Simulation summary

Task: estimate the HSE06 on r2SCAN geometries result for Ga2O3 (space group R-3c) (α-Al2O3 structure type, tensile axis ∥ [10-10], other σ_ij = 0) (remark: on a coarse k-mesh that may miss the band edges).
Answer: E_g at σ_max(r2SCAN) 3.88 eV

Q: What does r2SCAN meta-GGA give for decohesion between adjacent (0001) planes in SiC (space group P63mc) (wurtzite, asymmetric cut between planes 1.90 Å apart, Si outermost on one half, C on the other) (remark: on a k-mesh that may miss the band edges)?
A: The calculated bandgap at a rigid opening displacement of 0.15 Å is 2.55 eV, the calculated bandgap at a rigid opening displacement of 0.3 Å is 2.32 eV, the calculated bandgap at a rigid opening displacement of 0.45 Å is 2.08 eV, the calculated bandgap at a rigid opening displacement of 0.53 Å is 1.98 eV, the calculated bandgap at a rigid opening displacement of 0.6 Å is 1.89 eV and the calculated bandgap at a rigid opening displacement of 0.8 Å is 1.44 eV.

Q: What does r2SCAN+rVV10 give for WS2 (space group P63/mmc) (2H polytype) (remark: on a k-mesh that may miss the band edges)?
A: The calculated band gap is 1.15 eV.
Experimentally, WS2 (layer-type, P63/mmc) has a band gap of 1.35 eV.

Q: What does r2SCAN meta-GGA give for an ordered substitutional alloy with Cd occupying 1/8 of the In sites in InP (space group F-43m) (charge-neutral In7CdP8 cell with F-43m symmetry, under [111] uniaxial tensile stress, remaining stresses zero) (remark: on a k-mesh that may miss the band edges)?
A: The calculated band gap at 0% tensile strain (highest occupied to lowest unoccupied level, zero if the solute adds carriers) is 0.00 eV, the calculated band gap at 1% tensile strain (highest occupied to lowest unoccupied level, zero if the solute adds carriers) is 0.00 eV, the calculated band gap at 2.5% tensile strain (highest occupied to lowest unoccupied level, zero if the solute adds carriers) is 0.00 eV, the calculated band gap at 5% tensile strain (highest occupied to lowest unoccupied level, zero if the solute adds carriers) is 0.00 eV, the calculated band gap at 7.5% tensile strain (highest occupied to lowest unoccupied level, zero if the solute adds carriers) is 0.00 eV and the calculated band gap at 10% tensile strain (highest occupied to lowest unoccupied level, zero if the solute adds carriers) is 0.00 eV.